Calculated properties

Q: What does HISS give for the (11$\bar{2}$0) surface of VTi$_2$ZrN$_4$ (space group R$\bar{3}$m, rhombohedral) (t$_{film}$ = 7.5 Å)?
A: The work function is 2.72 eV.

Task: estimate the SOGGA11 result for an Al$_\text{B}$ center in Co$_2$B (space group I4/mcm, tetragonal) (substitution level 1/8) (remark: doubtful: it includes the strain energy of another functional's geometry).
Answer: substitution energy 1.03 eV

Q: What does r2SCAN+rVV10 give for a sheet of Ge2S3Se?
A: The electron affinity is 5.76 eV.

Task: estimate the HSE06 result for V4Ni2Pd (space group Cmmm).
Answer: density of states within about 0.4 eV of the Fermi level 0.696 states/eV per atom, highest zone-centre vibration of the computed cell 406.7 cm⁻¹ and energy of mixing from V4Ni3 and V4Pd3 in the P6/mmm structure 1.633 meV/atom

Task: estimate the GGA-PBEsol result for a V$_\text{C}^{×}$ center (next to 6 Ta) in Ta$_3$HfC$_2$As$_2$ (space group P3m1, trigonal) (32-atom cell, μ$_i$ = μ$_i$(pure element)).
Answer: defect formation energy 2.17 eV

Task: estimate the MACE-MPA-0 (machine-learned potential) result for NiCo$_2$Ti$_2$Si$_4$ (space group P$\bar{3}$m1, trigonal).
Answer: energy of formation -0.49 eV per atom

Q: What does EAM (force field) give for Ni$_4$Pd$_3$Pt (space group I4/mmm, tetragonal)?
A: The bulk modulus is 170 GPa.

Q: What does vdW-DF2 give for a Zn$_\text{Hf}^{×}$ center (13-fold site) in In$_2$ZnPdPt$_2$Hf$_3$ (space group Cm, monoclinic) (cell size N$_{atoms}$ = 27) (remark: doubtful: a label or description may not fit the structure that was computed)?
A: The density of states within about 0.4 eV of the Fermi level is 0.467 states/eV per atom.